Computed values

Task: estimate the r2SCAN+rVV10 result for BaHf₄Lu₂S₁₂ (P3̄) (element: S).
Answer: energy of a vacancy of S in a face 4.61 eV

Task: estimate the a learned potential, in random cells that it relaxed and DFT didn't result for Hf₆Mo₂Re₆W₃Zn (C2) (pair: Re W).
Answer: ordering energy by a learned potential, in cells that it relaxed and DFT didn't 10 meV per atom

Task: estimate the r²SCAN result for BiK₂NbO₆ (Fm3̄m).
Answer: net moment 0.00 μB/atom

Q: What does HSEsol give for CaSiAs2 (I-42d)?
A: The net moment is 0.00 μB/atom.

Task: estimate the r²SCAN result for the (010) surface of BCr₂ (Fddd).
Answer: work function 3.95 eV
Experimentally, BCr2 (Fddd) has a work function of 2.46 eV (extrapolated to 0 K from linear high-temperature dependence).

Task: estimate the r2SCAN+rVV10 result for Cu2ReCl6 (P21/c).
Answer: largest atomic moment 1.72 μB, magnetisation 0.00 T and lead of parallel spins over the best other order -21 meV per magnetic atom

Q: What does the study of doping limits (r2SCAN, against HSE06's band edges) give for AlCa₂CuO₃S (P4/nmm)?
A: The p-type doping limit above the valence-band top is -0.35 eV and the n-type doping limit below the conduction-band bottom is 2.37 eV.

Task: estimate the PBEsol result for La3NTe (Pnma).
Answer: bulk modulus 57 GPa

Q: What does r²SCAN give for the (001) surface of Hf₄N₅Sc (I4/m)?
A: The work function is 1.95 eV.

Q: What does r²SCAN give for CsS₂Sc (I4̄2d)?
A: The shear modulus is 5 GPa and the Young's modulus is 14 GPa.

Task: estimate the HSE06 result for Ba₈Ga₄HfO₂₄Te₂Ti (R3̄m).
Answer: theoretical band gap 3.53 eV

Task: estimate the r²SCAN result for N₁₁NaNb₄Sc₂Ti₄ (P3̄m1).
Answer: volume 10.5 Å³/atom

Task: estimate the r²SCAN result for AuBa₁₂Lu₂₃O₄₈ (P1).
Answer: volume 15.0 Å³/atom

Q: What does r²SCAN give for LiN₁₆Si₈TiW₃ (P6₃/mmc)?
A: The net moment is 0.00 μB/atom.

Task: estimate the r2SCAN+rVV10 result for AcKTe₂ (Fd3̄m).
Answer: volume 40.6 Å³/atom

Q: What does r²SCAN give for Bi₂SeSr₄ (I4̄2d)?
A: The volume is 35.4 Å³/atom.

Task: estimate the r²SCAN result for Al₁₇Ca₇CuSe₃₂ (P1).
Answer: shear modulus 20 GPa and Young's modulus 51 GPa

Q: What does r²SCAN give for LaO₄Pa (I4₁/amd)?
A: The net moment is 0.00 μB/atom.

Q: What does LDA give for the (211) surface of Pd₄Pt₅Sc₅Sn₄Zn (I4̄)?
A: The surface energy is 1.52 J/m2.

Q: What does r²SCAN give for Ir₂Ru₅V (Amm2)?
A: The net moment is 0.00 μB/atom.

Task: estimate the r²SCAN result for AgFSSr (P4/nmm).
Answer: electronic permittivity by r2SCAN 4.70

Q: What does r2SCAN+D3 give for BiI₃₀IrSb₄Sc₄ (P1)?
A: The volume is 40.1 Å³/atom.

Task: estimate the r2SCAN+rVV10 result for zinc-blende BeS (F-43m).
Answer: energy of formation -1.24 eV/atom
As measured, BeS (F-43m) has a formation enthalpy of -55.8 kcal/mol, or -1.21 eV/atom (298 K).

Task: estimate the r²SCAN result for Mg₅O₁₇Si₃WZn₃ (P1).
Answer: bulk modulus 88 GPa